{"formula": "VMoIr6", "sg": "P-6m2", "case": "Cu substituting for Ir (site 2 of 2), 5.56% Cu", "xc": "PBEsol", "density of states N(E) averaged over approximately E_F ± 0.4 eV [states/eV per atom]": 0.580}
{"formula": "Pb₃Sn₂Se₂Te₃", "sg": "R3m, No. 160", "case": "(11-20) surface, 8.8 Å film", "xc": "vdW-DF-cx", "computed direct band gap [eV]": 0.803}
{"formula": "Ga₂S₂Te", "sg": "I4₁md, No. 109", "case": "Ca on the Ga site (Ca_Ga), 4.17% Ca", "xc": "HSE06", "computed largest spacing between adjacent energy levels near the Fermi level [eV]": 1.667, "computed energy gap between occupied and unoccupied states [eV]": 1.201, "total magnetization of the cell [μB]": 1, "maximum atom-resolved spin moment [μB]": 0.387}
{"formula": "In5NAs3Sb", "sg": "Cm", "xc": "optB88-vdW", "computed VBM–CBM gap [eV]": 0.00}
{"formula": "NpIr₂Si₂", "sg": "Cmme, No. 67", "case": "neutral Ir vacancy defect (v_Ir) (5-fold site), 30-atom cell", "xc": "PBEsol", "remark": "not the ground state", "density of states N(E) averaged over approximately E_F ± 0.4 eV [states/eV per atom]": 1.649, "spin polarization around the Fermi energy [%]": 69.26, "total magnetization of the cell [μB]": 21, "maximum atom-resolved spin moment [μB]": 3.293}
{"formula": "NbCo₆Al₅", "sg": "Cmmm, No. 65", "xc": "PBEsol", "volume per atom [A^3/atom]": 11.8}
{"formula": "Cs₂Zn₂STe₂", "sg": "C2/m, No. 12", "case": "(110) surface, 8.2 Å film", "xc": "r²SCAN+D4", "EA [eV]": 1.30}
{"formula": "CuAl₄", "sg": "I4/mmm, No. 139", "xc": "WC", "density of states N(E) averaged over approximately E_F ± 0.4 eV [states/eV per atom]": 0.341}
{"formula": "AsNbO4", "sg": "P-1", "case": "sheet, 1 layer", "xc": "rVV10", "energy of cleavage [J m⁻²]": 0.34}
{"formula": "Mn₂Pd₃", "sg": "I4/mmm, No. 139", "case": "(101) surface, 9.0 Å film", "xc": "LDA", "remark": "not the ground state; doubtful: it includes the strain energy of another functional's geometry", "surface energy per unit area [J m⁻²]": 2.16}
{"formula": "MgAl₂Se₄", "sg": "I-42m, No. 121", "xc": "GW (G0W0@HSE06)", "computed VBM–CBM gap [eV]": 3.94}
{"formula": "LaY₅As₆", "sg": "C2/m, No. 12", "xc": "SevenNet-0 (machine-learned potential)", "heat of formation [eV/atom]": -1.55}
{"formula": "Sn₂SSe₃", "sg": "Cm, No. 8", "case": "2D form, 2 layers", "xc": "rVV10", "remark": "doubtful", "EA [eV]": 5.49}
{"formula": "PtCu4", "sg": "I4/mmm", "case": "(110) surface, 7.7 Å film", "xc": "r2SCAN", "surface energy per unit area [J m⁻²]": 1.81}
{"formula": "Ti5C4N", "sg": "R-3m", "case": "Cl substituting for C (site 2 of 2), 1 in 16", "xc": "TM", "remark": "doubtful: it includes the strain energy of another functional's geometry", "substitution energy E_sub [eV]": 1.13}
{"formula": "VWGeSi₃", "sg": "Amm2, No. 38", "case": "(010) surface, 6.8 Å film", "xc": "PBEsol", "magnetic moment [μB per atom]": 0.15}
{"formula": "NbVCo₂", "sg": "P4/mmm, No. 123", "case": "Ni on the Co site (Ni_Co), 1 in 16", "xc": "PBEsol", "density of states N(E) averaged over approximately E_F ± 0.4 eV [states/eV per atom]": 1.214}
{"formula": "LaIrRhSb₂", "sg": "P4/nmm, No. 129", "case": "(100) surface, 4.6 Å film", "xc": "SevenNet-l3i5 (machine-learned potential)", "surface energy per unit area [J m⁻²]": 0.54}
{"formula": "Ba₄SrIn₆", "sg": "P-6m2, No. 187", "case": "neutral N at an interstitial site (Nᵢ), 33-atom cell", "xc": "PBEsol", "density of states N(E) averaged over approximately E_F ± 0.4 eV [states/eV per atom]": 0.650}
{"formula": "post-titanite CaGe₂O₅", "xc": "LDA", "remark": "doubtful: it includes the strain energy of another functional's geometry", "heat of formation [eV/atom]": -2.46}
{"formula": "CaYNi₄Si₄", "sg": "Cmmm, No. 65", "xc": "HLE17", "density of states N(E) averaged over approximately E_F ± 0.4 eV [states/eV per atom]": 0.565}
{"formula": "baddeleyite-type TiO₂", "case": "(010) surface, 4.9 Å film", "expt.": "TiO2 (rutile, P42/mnm): mean surface energy = 2.2 J/m² (calorimetry)", "xc": "PBEsol", "surface energy per unit area [J m⁻²]": 1.79}
{"formula": "TiMoC₂", "sg": "R-3m, No. 166", "case": "(10-10) surface, 5.3 Å film", "xc": "r²SCAN+rVV10", "vacuum work function [eV]": 4.24}
{"formula": "SnGe", "sg": "Cm", "case": "As substituting for Ge (next to 2 Ge and 2 Sn), 1 in 18", "xc": "r2SCAN", "density of states N(E) averaged over approximately E_F ± 0.4 eV [states/eV per atom]": 0.119}
{"formula": "Mg₂ZnCdS₃Se", "sg": "P4/mmm, No. 123", "xc": "r2SCAN", "heat of formation [eV/atom]": -1.10}
{"formula": "Ta₅Nb₄Pd", "sg": "P4/mmm, No. 123", "xc": "HSE06", "remark": "doubtful: it includes the strain energy of another functional's geometry", "heat of formation [eV/atom]": -0.08}
{"formula": "CuPt-ordered In₂PAs", "case": "(11-20) surface, 8.5 Å film", "xc": "LDA", "remark": "doubtful: it includes the strain energy of another functional's geometry", "surface energy per unit area [J m⁻²]": 0.68}
{"formula": "Sr2P", "sg": "Fd-3m", "case": "(001) surface, 9.3 Å film", "xc": "optB88-vdW", "remark": "doubtful: it includes the strain energy of another functional's geometry", "surface energy per unit area [J m⁻²]": 0.50}
{"formula": "Al₃Ga₅P₂Sb₆", "sg": "Pm, No. 6", "xc": "r2SCAN", "mixing enthalpy with respect to R3m Ga₄PSb₃ and R3m Al₄PSb₃ [meV atom⁻¹]": 3.286}
{"formula": "In6N2AsPSb2", "sg": "Cm", "xc": "PBEsol", "volume per atom [A^3/atom]": 24.9}
{"formula": "Pt₃In₂", "sg": "P6₃/mmc, No. 194", "case": "Ga on the In site (Ga_In) (site 2 of 3), 1 in 16", "xc": "r2SCAN", "lattice parameter a [angstrom]": 5.608, "c [angstrom]": 13.74, "mean distance between the dopant and its 6 nearest neighbours [angstrom]": 2.636, "ΔV/V (per-atom volumes) [%]": -0.802}
{"formula": "LiMgBN2", "sg": "I-4m2", "case": "(100) surface, 3.8 Å film", "xc": "PBEsol", "surface energy per unit area [J m⁻²]": 0.69}